- tetragonal Ni5Zn2Al3 [P4/mmm, #123]: r²SCAN density of states within about 0.4 eV of the Fermi level 0.452 states/eV per atom